crystal; space group; system; theory; remark; enthalpy of formation [eV per atom]
high-temperature tetragonal NbO5P; -; -; DFT-PBEsol; -; -2.59
Br4Nb2S3Se; Cm, monoclinic; 2D form, 1 layer; r2SCAN+rVV10; doubtful: it includes the strain energy of another functional's geometry; -1.05